DFT-r2SCAN run on trigonal MgSiTeO6 (space group P-31c), (10-12) surface, terminated by 2 O, with O beneath finished: surface energy = 1.20 J/m2
r²SCAN+U run on orthorhombic CrCl2 (chromium(II) chloride) (space group Pnnm), (100) surface, Cl-terminated, with Cr beneath finished: surface energy = 0.11 J/m2
DFT-r2SCAN run on A15 vanadium-gallium (space group Pm-3n), (110) surface, terminated by a half-occupied layer of Ga, with 2 V beneath finished: surface energy = 2.46 J/m2
DFT-r2SCAN run on cubic Ca6NbO8 (space group Fm-3m), (110) surface, terminated by a half-occupied layer of Ca, with 2 O beneath finished: surface energy = 1.05 J/m2
DFT-r2SCAN run on Heusler Fe2CrSi, (110) surface, Fe2CrSi-terminated, with Fe2CrSi beneath finished: surface energy = 2.27 J/m2
r²SCAN+U run on BaMn2Si2O7 (space group C2/c), (110) surface, ending in O over O and O finished: surface energy = 0.79 J/m2
DFT-r2SCAN run on BaMg2F6 (space group P4/mmm), (101) surface, ending in half a plane of F over F and MgF finished: surface energy = 0.52 J/m2
DFT-r2SCAN run on WZ gallium arsenide, (10-10) surface, GaAs-terminated, with GaAs beneath finished: surface energy = 0.61 J/m2; vs measured: GaAs (zinc-blende, F-43m): surface energy 0.86 J/m² ((110) face)
DFT-r2SCAN run on thortveitite-type scandium pyrogermanate, (010) surface, Sc-terminated, with 2 O beneath finished: surface energy = 1.40 J/m2
DFT-r2SCAN run on tetragonal ErMn2Si2 (space group I4/mmm), (101) surface, terminated by a half-occupied layer of Er, with Mn beneath finished: surface energy = 2.00 J/m2
DFT-r2SCAN run on monoclinic Nb2NiP (space group P21/m), (001) surface, Nb-terminated, with P beneath finished: surface energy = 2.73 J/m2
r²SCAN+rVV10 run on tetragonal AgZn2AlTe4 (space group I-42m), (101) surface, terminated by a half-occupied layer of Ag, with Te beneath finished: surface energy = 0.50 J/m2
DFT-r2SCAN run on BaSeO4 (space group Pnma), (001) surface, ending in O over O and Ba finished: surface energy = 0.40 J/m2
r²SCAN+U run on hexagonal perovskite barium nickelate, (11-20) surface, O-terminated, with BaNiO beneath finished: surface energy = 1.04 J/m2
DFT-r2SCAN run on orthorhombic BaNi2Si (space group Pmmn), (011) surface, Ba-terminated, with Ni beneath finished: surface energy = 1.22 J/m2
DFT-r2SCAN run on orthorhombic ScNiRu (space group Imma), (101) surface, terminated by a half-occupied layer of Ni, with Sc beneath finished: surface energy = 2.17 J/m2
DFT-r2SCAN run on rhombohedral Li2AgGe (space group R-3m), (10-14) surface, terminated by 2 Li, with AgGe beneath finished: surface energy = 0.71 J/m2
DFT-r2SCAN run on CsCl-type IrGa (space group Pm-3m), (111) surface, ending in half a plane of Ga over Ir finished: surface energy = 1.63 J/m2
DFT-r2SCAN run on Sr2VN3 (space group C2/c), (021) surface, ending in Sr over N, Sr (out of SrN), N (out of SrN), V, N and SrN finished: surface energy = 1.21 J/m2
DFT-r2SCAN run on monoclinic VAs2 (vanadium diarsenide) (space group C2/m), (10-1) surface, As-terminated, with As and V beneath finished: surface energy = 0.97 J/m2
DFT-r2SCAN run on tetragonal TiIrPtAl (space group I-4m2), (001) surface, terminated by a half-occupied layer of IrPt, with TiAl beneath finished: surface energy = 2.51 J/m2
DFT-r2SCAN run on orthorhombic YVO2(SeO3)2 (space group Aem2), (110) surface, O-terminated, with O and O beneath finished: surface energy = 0.39 J/m2
DFT-r2SCAN run on tetragonal YScAl2 (space group P4/mmm), (100) surface, terminated by a half-occupied layer of Al, with YSc beneath finished: surface energy = 1.45 J/m2
DFT-r2SCAN run on hexagonal BaPtO3 (barium platinate) (space group P63mc), (10-10) surface, Ba-terminated, with O beneath finished: surface energy = 0.53 J/m2
r²SCAN+rVV10 run on rock-salt lead telluride (space group Fm-3m), (210) surface, terminated by a half-occupied layer of PbTe, with PbTe beneath finished: surface energy = 0.46 J/m2
DFT-r2SCAN run on orthorhombic GdNiAl2 (space group Cmcm), (010) surface, Gd-terminated, with 2 Al beneath finished: surface energy = 1.32 J/m2
r²SCAN+rVV10 run on tetragonal LaAgSb2 (space group P4/nmm), (102) surface, LaAgSb-terminated, with Sb beneath finished: surface energy = 0.91 J/m2
DFT-r2SCAN run on monoclinic RbInP2O7 (rubidium indium pyrophosphate) (space group P21/c), (110) surface, O-terminated, with a half-occupied layer of Rb2O2 and Rb beneath finished: surface energy = 0.53 J/m2
r²SCAN+rVV10 run on rhombohedral Ba3AgUS6 (space group R-3c), (01-12) surface, terminated by a half-occupied layer of BaAg, with S beneath finished: surface energy = 0.68 J/m2
r²SCAN+rVV10 run on KOH·4H2O (space group P21/c), (11-1) surface, ending in half a plane of O2H2 over 2 H finished: surface energy = 0.31 J/m2
DFT-r2SCAN run on tetragonal YRu2P2 (space group I4/mmm), (103) surface, Ru-terminated, with P beneath finished: surface energy = 1.49 J/m2
DFT-r2SCAN run on ScTi2 (space group Cmcm), (110) surface, ending in Ti over Sc finished: surface energy = 1.62 J/m2